formula  system  method  remark  recoil energy threshold [eV]  threshold recoil energy normalized to the frozen-atom removal energy
hydroxylated monoclinic HfO₂(-111) surface (terminal OH 2.3 nm⁻², bridging OH 2.3 nm⁻²) after adding HCl at 0.8 nm⁻²  recoil ejection of H2O from the surface, kick along the outward normal to the group H2O as a whole, which has 1 O-Hf bond to the surface and whose O lies 0.59 Å below the highest atom, 1.31 nm² cell at 0 K  r2SCAN molecular dynamics  not checked against measurements; may be off, as the trajectory didn't conserve energy well; the threshold for a recoil of one of its atoms alone could be quite different  1.62  0.89